First-principles data

MN15-L run on Y2Ga2Ge2N (I4/mmm) finished: average DOS within approximately ±0.2 eV of the Fermi level = 0.368 states/eV per atom
LDA run on Pt2Cu3Au3 (P2/m), P2/m order with 53% unlike pairs finished: average DOS within approximately ±0.2 eV of the Fermi level = 0.395 states/eV per atom
r2SCAN run on Ni4Mo (I4/m), ε_[110] = +1.5%, uniaxial finished: average DOS within approximately ±0.2 eV of the Fermi level = 0.964 states/eV per atom, strain-induced change in total energy = 1.564 meV per atom, uniaxial tensile stress (negative in compression) = 3.219 GPa
r2SCAN run on TaNi3 (Pmmn), -1.5% biaxial strain in the (001) plane finished: average DOS within approximately ±0.2 eV of the Fermi level = 0.571 states/eV per atom, strain-induced change in total energy = 7.010 meV per atom, direction-averaged in-plane stress σ_ip (positive for tension) = -6.183 GPa